## two-dimensional CuInP2S6 monolayer of the CuInP2S6 type, biaxial strain: -2%, polarization reversal: uniform, lattice: fixed
PBEsol in Quantum ESPRESSO on VASP's geometries results
remark: not checked against measurements
switching barrier: 174.60 meV per 10-atom cell